Computed values

formula  space group  system  functional  remark  result
V2B  I4/mcm  -  optB88-vdW  -  DOS within ~0.4 eV of EF 0.623 states/eV per atom
CrRh2Sn  I4/mmm  under uniaxial strain of +2% in the [110] direction, other dimensions fixed  PBEsol  -  DOS within ~0.4 eV of EF 0.593 states/eV per atom; highest Γ-point phonon frequency of the simulation cell 244.4 cm^-1; highest spin moment of any atom 2.771 μB; energy difference ΔE with respect to the unstrained lattice 6.059 meV/atom; σ_uniaxial (tensile > 0) 6.231 GPa
ordered Mg0.5Cd0.5GeBi2  I-4  -  r2SCAN  -  DOS within ~0.4 eV of EF 0.102 states/eV per atom
TaW3Se7Te  P3m1  -  MS1  -  DOS within ~0.4 eV of EF 0.256 states/eV per atom
BaNbP2O8  C2/m  +0.75% strain applied along the [100] axis  OFR2  doubtful: a missing or small moment may come from starting with too little spin, or none  DOS within ~0.4 eV of EF 0.489 states/eV per atom
In2Ge2Te7  Fd-3m  -  LAK  -  DOS within ~0.4 eV of EF 0.749 states/eV per atom
Li2LaPd2  Fmmm  -  SOGGA  -  DOS within ~0.4 eV of EF 0.395 states/eV per atom; highest Γ-point phonon frequency of the simulation cell 410.9 cm^-1
Ti3C2Si  P63/mmc  -  r²SCAN+SOC  -  DOS within ~0.4 eV of EF 0.300 states/eV per atom
In5GaS8  I-4  at 2 GPa  HISS  -  DOS within ~0.4 eV of EF 0.200 states/eV per atom
bcc V  -  -  LDA  -  DOS within ~0.4 eV of EF 1.584 states/eV per atom
BaCoIrAs2  F222  -  PBEsol+SOC  -  DOS within ~0.4 eV of EF 0.676 states/eV per atom
ordered ReS1.25Se0.75  P3m1  -  EV93  -  DOS within ~0.4 eV of EF 0.957 states/eV per atom
TaAu  Cmmm  -  PBEsol  -  DOS within ~0.4 eV of EF 0.753 states/eV per atom
AlIn3PAs3  Cm  -  AM05  -  DOS within ~0.4 eV of EF 0.474 states/eV per atom
W10CuAg  Immm  -  OFR2  -  DOS within ~0.4 eV of EF 0.834 states/eV per atom
ordered Ta0.5Nb0.5WC  Pm  -  r²SCAN+D3(BJ)-ATM  -  DOS within ~0.4 eV of EF 0.373 states/eV per atom
Ag4InSn3Sb4  Pm  -  HSE06  -  DOS within ~0.4 eV of EF 0.317 states/eV per atom
ordered ZrHf1.5Ti0.5O  Imm2  -  r2SCAN  -  DOS within ~0.4 eV of EF 0.472 states/eV per atom; highest Γ-point phonon frequency of the simulation cell 533.1 cm^-1; ΔH_mix relative to ZrTi2O (Cmmm) and ZrHf2O (Cmmm) 10.31 meV/atom
Sb2Ga3BP6  Pmm2  -  r2SCAN  -  DOS within ~0.4 eV of EF 0.127 states/eV per atom
V4Ni  Fmmm  -  PBEsol  -  DOS within ~0.4 eV of EF 1.284 states/eV per atom; highest Γ-point phonon frequency of the simulation cell 304.2 cm^-1
BaPt2Au3  Cmmm  -  WC  -  DOS within ~0.4 eV of EF 0.361 states/eV per atom; highest Γ-point phonon frequency of the simulation cell 189.7 cm^-1; ΔH_mix relative to BaPt5 (P6/mmm) and BaAu5 (P6/mmm) -24.95 meV/atom
ordered TaSnS3.5Se0.5  P3m1  +0.75% strain applied along the [11-20] axis  LDA  -  DOS within ~0.4 eV of EF 0.321 states/eV per atom
La2CuAuZn4SnGe  Amm2  -  WC  -  DOS within ~0.4 eV of EF 0.405 states/eV per atom
VAu5  P2/m  +0.75% biaxial strain in the (001) plane  PBEsol  -  DOS within ~0.4 eV of EF 0.696 states/eV per atom; highest Γ-point phonon frequency of the simulation cell 193.1 cm^-1; highest spin moment of any atom 2.331 μB; energy difference ΔE with respect to the unstrained lattice 0.701 meV/atom; mean in-plane stress σ∥ (positive = tensile) 0.813 GPa
GaAl5N3As3  P3m1  constrained to the GaAl5N3P3 lattice  LDA  -  DOS within ~0.4 eV of EF 0.103 states/eV per atom
Cu5Au  P2/m  -  LDA (VWN)  -  DOS within ~0.4 eV of EF 0.304 states/eV per atom
ordered Fe2Al0.5Ga0.5B2  C2/m  -  PBEsol  doubtful: it relaxed to a cell whose proportions differ from the given one's by over 8%  DOS within ~0.4 eV of EF 0.502 states/eV per atom; spin polarization near EF -9.67 %; arithmetic mean of the Voigt and Reuss shear moduli 114.3 GPa; polycrystalline Young's modulus (Hill) 292.3 GPa; highest Γ-point phonon frequency of the simulation cell 908.7 cm^-1; highest spin moment of any atom 1.211 μB
Ba3Eu3Ca2Mg4  I4/mmm  -  PBEsol  not the ground state  DOS within ~0.4 eV of EF 2.254 states/eV per atom; spin polarization near EF 53.93 %; arithmetic mean of the Voigt and Reuss shear moduli 9.91 GPa; polycrystalline Young's modulus (Hill) 24.84 GPa; highest Γ-point phonon frequency of the simulation cell 170.1 cm^-1; highest spin moment of any atom 6.995 μB
Cu2VTe2S2  Cmm2  -  rVV10  -  DOS within ~0.4 eV of EF 0.519 states/eV per atom; arithmetic mean of the Voigt and Reuss shear moduli 12.61 GPa; polycrystalline Young's modulus (Hill) 32.64 GPa; highest Γ-point phonon frequency of the simulation cell 459.7 cm^-1; ΔH_mix relative to Cu2VS4 (P-42m) and Cu2VTe4 (P-42m) -26.36 meV/atom; νH 0.295
CaMnAgGe2  F222  -  PBEsol  -  DOS within ~0.4 eV of EF 0.480 states/eV per atom; spin polarization near EF -9.48 %; highest spin moment of any atom 3.416 μB; ΔH_mix relative to CaAg2Ge2 (I4/mmm) and CaMn2Ge2 (I4/mmm) 62.58 meV/atom
ordered PtGe0.5Si0.5  Pmn2_1  constrained to the Ni2GeSi lattice  HSE06  -  DOS within ~0.4 eV of EF 0.158 states/eV per atom
ordered HfTe0.75Se0.25  I4mm  -  r2SCAN  -  DOS within ~0.4 eV of EF 0.581 states/eV per atom